- K<sub>3</sub>Au<sub>5</sub>Tl in Imma, r2SCAN structure, axes a < c < b: PBEsol + Boltzmann transport with a constant mean free path (remark: the same calculation in r2SCAN missed its lab check) 295 K Hall concentration (unsigned, from the mean Hall coefficient) 0.421 ×10²² cm⁻³, Hall mobility at 295 K normalized to a 1 nm mean free path 3.68 cm²/(V s)
- amorphous SiO<sub>2</sub> with an areal OH density of 4.1 groups/nm², reaction O-H* + (O)2BCl* → (O)3B* + HCl (later ligand exchange; following O-H* + BCl3 → O-BCl2* + HCl and then O-H* + O-BCl2* → (O)2BCl* + HCl; the grafted B is bonded to two O of the surface), 1.45 nm² cell: r2SCAN+rVV10 (remark: this method missed its lab check on barriers; may be largely strain; one patch of a glass that a learned potential made) activation energy from the start of the reaction path 1.84 eV, reverse activation barrier measured from the adsorbed final state 0.52 eV
- sapphire (aluminum oxide), H–Ge complex (H<sub>i</sub>–Ge<sub>Al</sub>), charge -1, spin 1/2, about C3 symmetry, nucleus: O with 3 Al at 1.80 to 1.90 Å, 2.46 Å from the atom with the most spin, mean of 3 alike: HSE06 smallest-magnitude principal value of the ¹⁷O hyperfine tensor -40.1 MHz, ¹⁷O principal hyperfine coupling constant (middle by magnitude) -40.2 MHz, ¹⁷O principal hyperfine coupling constant (largest in magnitude) -70.7 MHz, core spin-polarisation contribution to A<sub>iso</sub>(¹⁷O) 7.57 MHz
- ordered Hf<sub>0.5</sub>Zr<sub>0.5</sub>O<sub>2</sub> in Pc, H–Y complex (H<sub>i</sub>–Y<sub>Zr</sub>), polar orthorhombic phase, Hf and Zr in alternate (001) planes, charge -2, C1 symmetry, local vibrational mode: the highest of 3: r2SCAN fractional contribution of the defect's hydrogen atom to the kinetic energy of the mode 0.98
- a-InGaZnO<sub>4</sub> (low density, 4.75 g/cc), In atom (bonded to 4 O; 3.32 Å from the defect) at interstitial H (charge -1; as a hydroxyl; nearest metals In at 2.5 Å, Zn at 2.6 Å, In at 2.8 Å, Zn at 2.8 Å and Zn at 2.8 Å): LAK on r2SCAN geometries (remark: such values missed their lab check, which had only other elements; a learned potential made the glass; metals trap two of the electrons, and in HSE06 such forms are almost never as stable as charge +1; includes a lasting rearrangement of the glass) ¹¹⁵In NQCC (C_Q) 375 MHz
- BeTe (beryllium telluride) in F-43m, CTB on (111), a rotation twin: HSE06 on r2SCAN geometries −eΔφ across the fault, going toward the cation face (φ = electrostatic potential) -0.020 eV
- Ni at the (10-12)[1-210] symmetric tilt boundary in hexagonal close-packed Ru, substituting for Ru, 2.92 solute atoms per nm²: LAK + Landauer transport (remark: the same calculation in r2SCAN missed its lab check on pure metals' clean boundaries; may not be converged) ΔRA relative to the clean boundary -0.045 fΩ m², resistance-area product 0.505 fΩ m², mean electron reflectivity 46.9 %, Landauer–Büttiker conductance per unit area 0.9275 ×10¹⁵ S/m²
- ionizing collision of an electron with a free YHCl<sub>2</sub> molecule producing YCl<sub>2</sub> + H⁺ + 2e: CCSD(T)//ωB97X-D3(BJ) (remark: not checked against measurements) 0 K thermochemical threshold energy 16.62 eV
- fluorine–vanadium neutral-atom pair in isolation, lowest electronic state found, the interaction energy over the bare nuclei's repulsion: scalar-relativistic r2SCAN (remark: not checked against measurements; r2SCAN's free V atom has a configuration that isn't the lowest in CCSD(T)) Coulomb screening function at an internuclear distance of 0.7 Å 0.0315, Coulomb screening function at an internuclear distance of 0.8 Å 0.0209, Coulomb screening function at an internuclear distance of 0.9 Å 0.0140, Coulomb screening function at an internuclear distance of 1 Å 0.00907, Coulomb screening function at an internuclear distance of 1.1 Å 0.00532, Coulomb screening function at an internuclear distance of 1.2 Å 0.00251
- antipolar o-ZrO<sub>2</sub> (001) film (Pbca, freestanding, 6 cation layers thick), indexed on a 10.1 × 5.3 × 5.1 Å cell, in-plane lattice relaxed, with areas as cut, bare: r2SCAN on r2SCAN+rVV10 geometries (remark: not checked against measurements) surface energy per unit area (mean of both faces) 1.78 J/m², energy measured from that of the bulk P21/c monoclinic structure 531.2 meV per cation, energy of the parent bulk crystal relative to the bulk monoclinic (P21/c) phase 39.8 meV per cation, magnitude of the vacuum-level offset between the two faces 0.00 eV
- the gas-phase reaction Mo(CH2CHCH2)4 → Mo(CH2CHCH2)3 + CH2CHCH2: a collision-limit estimate on CCSD(T)//PBE0-D3(BJ) with Lindemann falloff (remark: not checked against measurements; the program warned about an electronic state) upper-limit log10 k (k in s⁻¹) at 300 °C with 100 Pa of N<sub>2</sub> as bath gas 1.1
- gaseous Mo(CO)5(N2)⁻, doublet, in loosely held pieces, anion of: pentacarbonyl(dinitrogen)molybdenum: ωB97X-D3(BJ) Hirshfeld charge on Mo 0.11 e, net Hirshfeld spin population at the Mo site 0.34
- AlN(0001), with three F for every four top Al atoms, Cl atom (in AlCl2; bonded to Al) of reacted AlCl3 (split into AlCl2 (on Al and F) and Cl (on Al)), coverage 1.00 per nm²: PBEsol ΔSCF on r2SCAN+rVV10 geometries (remark: not checked against measurements; the slab has an unscreened polarization field; other products may be lower) chemical shift ΔE<sub>b</sub> of the chlorine 2p3/2 binding energy relative to chlorine bonded to aluminum in AlCl<sub>3</sub> vapour -0.81 eV
- elementary step SiCl<sub>2</sub>F* → SiCl<sub>2</sub>* + F* over the silicon-terminated (021) facet of C49-phase TiSi<sub>2</sub> (axis convention a < c < b): RPBE//rev-vdW-DF2 (remark: not checked against measurements) reaction energy relative to isolated adsorbed species, without coadsorbate interactions 0.06 eV
- reaction AlCl* + H* → Al* + HCl* on Al-terminated γ-TiAl(110): rev-vdW-DF2 d(Al–Cl) at the transition state for the bond being cleaved 2.65 angstrom, Cl-H bond length in the transition state (forming bond) 1.45 angstrom, absolute value of the transition-state imaginary frequency, frozen slab 221 cm^-1, q<sub>Bader</sub>(ads) at the TS -0.32 e, ZPVE correction to the forward barrier height -0.09 eV
- bixbyite indium(III) oxide, vacancy–Mg complex (V<sub>O</sub>–Mg<sub>In</sub>), charge +2, spin 1/2, on the In site with 6 O at a mean 2.19 Å, about C1 symmetry, nucleus: In with 5 O at 2.10 to 2.21 Å, 2.61 Å from the atom with the most spin: HSE06 (remark: the isotropic part lacks core polarization) Fermi contact hyperfine parameter a of ¹¹⁵In -154 MHz, b(¹¹⁵In) (A∥ = a + 2b) 1.10 MHz